Simulation summary

Crystal, Space group, System, Functional, Remark, Result
strontium platinum gold silicide (Sr2Pt3AuSi4), "P-4m2, No. 115", "neutral Au vacancy defect, 40 atoms/cell", HSE06 hybrid DFT, -, density of states within about 0.4 eV of the Fermi level 0.360 states/eV per atom
FrCrSe2, R3m, -, revTPSS, doubtful, hole mass (harmonic mean over directions) 0.625 m_e
In4AlN5, I-4m2, "(100) surface, 6.9 Å film", TASK, "doubtful: the cells may differ in a second way, such as a distortion that only some of them made, so their differences needn't come from the stated change", ionization potential 5.08 eV
wurtzite-derived BeN2Si, -, "Mo incorporated on the Si sublattice, 1/8 substitution", GGA-PBEsol, -, calculated gap between filled and empty levels 0.591 eV
Ge3Mn10Si3, "P-62m, No. 189", -, GGA-PBEsol, -, density of states within about 0.4 eV of the Fermi level 0.930 states/eV per atom; spin polarisation near the Fermi level 2.25 %; largest spin moment on one atom 2.759 μB
Lu2CCl2, C2/m, -, HSE06+D3(BJ), -, calculated band gap 1.72 eV
Mo2PtPd6, C2/m, -, PET-OMat-S (machine-learned potential), -, formation energy -0.14 eV per atom
C5MoSi2Ta2, "P3m1, No. 156", "B incorporated on the Si sublattice (site 1 of 2), 1/8 substitution", r²SCAN+SOC, doubtful: it includes the strain energy of another functional's geometry, substitution energy 1.95 eV
ZrRhAu intermetallic, "I4mm, No. 107", -, PET-OMAD-S (machine-learned potential), -, bulk modulus 163 GPa
Mo2SSe7Ta2, "Pm, No. 6", "Te incorporated on the Se sublattice (site 4 of 7), 1/14 substitution", HSE06+D3(BJ), -, substitution energy 0.72 eV
magnesium gallium telluride (MgGa2Te4), "I-42m, No. 121", "(101) surface plane, slab thickness = 21.4 Å", optB86b-vdW, doubtful: it includes the strain energy of another functional's geometry, surface energy 0.44 J/m²
Zr4ZnGa intermetallic, "I422, No. 97", -, r²SCAN-L, -, density of states within about 0.4 eV of the Fermi level 1.022 states/eV per atom
barium calcium rhodium oxide (Ba3CaRh2O9), "P-3m1, No. 164", "Co incorporated on the Rh sublattice, 1/4 substitution", r2SCAN meta-GGA, doubtful: the cell isn't fully relaxed, substitution energy 0.18 eV
B82-Zr2Al, P63/mmc, -, r²SCAN-L, -, formation energy -0.39 eV per atom
RuSn2 intermetallic, "I4/mcm, No. 140", "Ag incorporated on the Ru sublattice, 1/8 substitution", optPBE-vdW, -, density of states within about 0.4 eV of the Fermi level 0.539 states/eV per atom
lanthanum yttrium oxide (LaYO3), "Pmn21, No. 31", -, HSE06 hybrid DFT, -, volume 14.3 Å³ per atom
PbSnSSe, Cm, "(010) surface, 6.3 Å film", vdW-DF2, -, electron affinity 4.29 eV
aluminum selenide (Al5Se8), "F-43m, No. 216", -, HISS, -, density of states within about 0.4 eV of the Fermi level 0.392 states/eV per atom
TiPd intermetallic, "P4/mmm, No. 123", "(110) surface plane, slab thickness = 9.9 Å", r²SCAN+rVV10, -, density of states within about 0.2 eV of the Fermi level 1.462 states/eV per atom
Y4Ag4TeSe7, P3m1, -, MACE-MPA-0 (machine-learned potential), -, volume 25.1 Å³ per atom
YGa5Al intermetallic, "P4/mmm, No. 123", -, PET-OMAD-S (machine-learned potential), -, elastic constant C44 21.12 GPa; Poisson's ratio (Hill average) 0.360
ZrNiAuAl intermetallic, "P-6m2, No. 187", "neutral Au-on-Al antisite, 32 atoms/cell", r2SCAN meta-GGA, -, density of states within about 0.4 eV of the Fermi level 0.459 states/eV per atom
strontium oxide (SrO2), "Immm, No. 71", "(100) surface plane, slab thickness = 18.9 Å", r²SCAN+D3(BJ)-ATM, -, electron affinity 1.27 eV
magnesium vanadium iodide (Mg2VI6), "C2/m, No. 12", -, rVV10, -, hole mass (harmonic mean over directions) 2.868 m_e; shear modulus (Hill average) 11.03 GPa; Young's modulus (Hill average) 28.10 GPa; largest spin moment on one atom 2.739 μB; Poisson's ratio (Hill average) 0.274
PtCu6Zn intermetallic, "P4/mmm, No. 123", "neutral Zn-on-Cu antisite (site 1 of 2), pure-element reservoirs, 32-atom supercell", PET-OMat-S (machine-learned potential), -, formation energy -0.28 eV
HfZr2Pt3Al3 intermetallic, "Amm2, No. 38", -, GGA-PBEsol, "doubtful: the cells may differ in a second way, such as a distortion that only some of them made, so their differences needn't come from the stated change", density of states within about 0.4 eV of the Fermi level 0.599 states/eV per atom
Al2GaP2Sb(010), "Cm, No. 8", slab thickness = 6.0 Å, r²SCAN+SOC, -, electron affinity 4.94 eV
Mg4NiCu2, R-3m, -, GGA-PBEsol, without LO-TO splitting, highest zone-center phonon frequency 299 cm⁻¹
IrCoCuAl intermetallic, -, "thin film exposing the (110) face, t ≈ 8 Å, outermost Al atoms replaced with Ga", HSE06 hybrid DFT, doubtful, work function 4.69 eV
BrCr2ITe2, "Pmm2, No. 25", -, HSE06+D3(BJ), -, net magnetic moment 1.00 μB per atom
tantalum tungsten molybdenum carbide (Ta2WMoC4), "P3m1, No. 156", "(11-20) surface plane, slab thickness = 4.4 Å", r2SCAN meta-GGA, -, mean distance to the nearest neighbour 2.084 Å; distance between the film's outermost nuclei 2.833 Å; shortest distance between two atoms 2.023 Å
Pt4Ag2Se3S3, P3m1, -, TPSS, doubtful: it includes the strain energy of another functional's geometry, energy of mixing from Pt2AgSe3 and Pt2AgS3 in the P-3m1 structure 7.418 meV/atom